Calculated properties

- ScInAl2O6 (P-3m1), at 9 GPa: DFT-HSE06 theoretical smallest direct gap 5.133 eV
- monoclinic Li2TaNbO6 (C2), +2% uniaxial strain along [010]: DFT-PBE theoretical smallest direct gap 3.898 eV
- tetragonal Rb2Zr2O5 (P4/mmm): HSE06@PBE theoretical smallest direct gap 3.629 eV
- monoclinic InNbO2S2 (P21), +1.6% biaxial strain in the (001) plane, other dimensions held: HSE06@PBE theoretical smallest direct gap 2.921 eV
- BaHfS3 (P4mm): HSE06@PBE theoretical smallest direct gap 1.928 eV
- titanium dioxide (anatase): PBE0 theoretical smallest direct gap 4.570 eV; vs measured: smallest direct gap 3.5 eV (anatase)
- orthorhombic Mg2ZrTiO6 (Pmm2): DFT-PBEsol theoretical smallest direct gap 3.043 eV
- monoclinic GeSiO4 (P2/c), +2% biaxial strain in the (001) plane: DFT-PBE theoretical smallest direct gap 2.613 eV
- ZnCdSn2O6 (R3): PW91+U theoretical smallest direct gap 1.345 eV
- Pb3Ti2SnO9 (Cm), +3% shear strain between [001] and [010]: r²SCAN+rVV10 theoretical smallest direct gap 2.961 eV
- Ba2LaNbO6 (C2/m), +2% biaxial strain in the (001) plane: HSE06@PBE theoretical smallest direct gap 5.107 eV
- monoclinic Sc4Y3N7 (C2/m): DFT-HSE06 theoretical smallest direct gap 1.668 eV
- monoclinic WMo3O12 (Pm), +2% uniaxial strain along [100]: vdW-DF-C09 theoretical smallest direct gap 2.529 eV
- rhombohedral MgPbSSe (R3m): DFT-PBEsol theoretical smallest direct gap 1.045 eV
- orthorhombic Y3TaO7 (Cmcm): mBJ theoretical smallest direct gap 4.775 eV
- rhombohedral SiGe (R3m), -3% biaxial strain in the (11-20) plane, other dimensions held: DFT-HSE06 theoretical smallest direct gap 1.423 eV
- rhombohedral MgTiNi2Bi2 (R3m): SCAN (remark: doubtful: the gap is so narrow that the bands may be crossed or inverted) theoretical smallest direct gap 0.546 eV
- monoclinic In2GaAl3N6 (Cm), +1.5% biaxial strain in the (001) plane: HSE06@PBE theoretical smallest direct gap 2.809 eV
- rhombohedral SnGeSb4Se8 (R-3m): DFT-r2SCAN theoretical smallest direct gap 0.166 eV
- tetragonal K2ClBr (P4mm): DFT-PBE theoretical smallest direct gap 4.239 eV
- rock-salt InN (Fm-3m): LAK theoretical smallest direct gap 1.293 eV; vs measured: InN (P63mc): band gap 0.7 eV (300 K, direct)
- tetragonal zirconia (P42/nmc), +2.4% biaxial strain in the (001) plane, other dimensions held: GW (G0W0@PBE) theoretical smallest direct gap 5.191 eV; vs measured: ZrO2 (tetragonal, P42/nmc): smallest direct gap 5.87 eV (film, nanostructure, 5 nm layers in Al2O3 nanolaminate, Al2O3 absorption subtracted, optical transmission and reflection)
- monoclinic SnGeSiN4 (Cm), -0.5% biaxial strain in the (001) plane: WC theoretical smallest direct gap 1.099 eV
- tetragonal Mg2SSe (P-4m2), +1% uniaxial strain along [110]: PBE0@PBE theoretical smallest direct gap 4.475 eV
- monoclinic Ge4SSe3 (Pm), +2% biaxial strain in the (001) plane, other dimensions held: HSE06@PBE theoretical smallest direct gap 1.630 eV
- trigonal Sc2Ge2Te5 (P-3m1): DFT-HSE06 theoretical smallest direct gap 1.065 eV
- rhombohedral silver nitrate (R-3c): DFT-PBE theoretical smallest direct gap 1.875 eV
- cubic HfPtSi (F-43m), +2% biaxial strain in the (110) plane, other dimensions held: DFT-PBEsol theoretical smallest direct gap 1.782 eV
- monoclinic Mo4S3Se2Te3 (Pm), +3% biaxial strain in the (001) plane: HSE06@PBE theoretical smallest direct gap 1.386 eV
- trigonal SnSi7C8 (P3m1): HSE06@PBE theoretical smallest direct gap 3.497 eV
- trigonal InGaAlN3 (P3m1), -0.75% biaxial strain in the (11-20) plane: HSE06@PBE theoretical smallest direct gap 2.941 eV
- Ge3N4 (I-43d), at 6 GPa: PBE0@PBE theoretical smallest direct gap 4.459 eV